Calculations on the gas-phase DEA reaction MoSF<sub>3</sub> + e⁻ → MoSF<sub>2</sub> + F⁻ with PBE0-D3(BJ)//ωB97X-D3(BJ) (remark: not checked against measurements) yield a thermochemical reaction threshold ΔE(0 K) of 1.31 eV.